DFT results

monoclinic PdP2 (C2/c, monoclinic) by HSE06 → calculated Eg 1.0 eV [experimental value: band gap = 0.65 eV]
triclinic Cd2Mg4Te5Se (P1, triclinic) by HSE06 → calculated Eg 2.5 eV
rhombohedral ordered Mg0.6Hg0.4Te (R3m, rhombohedral), under 2 GPa pressure by HSE06 → calculated Eg 1.3 eV
tetragonal Ge2Si (I41/amd, tetragonal), -1% biaxial strain parallel to (110) by sX-LDA → calculated Eg 0.6 eV
C2BiO3 (C2/m), -2.4% biaxial strain in the (100) plane by r2SCAN+D4 → calculated Eg 2.5 eV
In4PAsSb2 (Amm2) by HSE06 → calculated Eg 0.2 eV
polar orthorhombic HfO2 (Pca21, orthorhombic), [100]–[010] shear strain: +2.4% by HSEsol → calculated Eg 5.9 eV [experimental value: unstrained HfO2 (phase not stated): band gap = 5.6 eV]
orthorhombic WBi2O6 (Aea2, orthorhombic) by HSE06 → calculated Eg 3.3 eV
Sr2LaTaO6 (R-3) by HSE06 → calculated Eg 5.2 eV
monoclinic GaAgZr (C2/m, monoclinic) by HSE06 → calculated Eg 0.0 eV
tetragonal AuPdSr2N (P4/mmm, tetragonal), at the lattice parameters of Sr2PdCuN by HSE06 → calculated Eg 0.0 eV
Y2ScInN4 (Cmmm) by LAK → calculated Eg 1.5 eV
monoclinic Sn3HfS6Se2 (C2/m, monoclinic) by GW (G0W0@r2SCAN) → calculated Eg 1.3 eV
monoclinic HfCd2O4 (C2/m, monoclinic), +2.25% biaxial strain parallel to (001) by DD-RSH-CAM → calculated Eg 4.3 eV
orthorhombic ordered Ba0.5Sr0.5InN (Imma, orthorhombic) by HSE06 → calculated Eg 0.0 eV
triclinic FeGaN8 (P-1, triclinic) by PBEsol+DMFT → calculated Eg 0.0 eV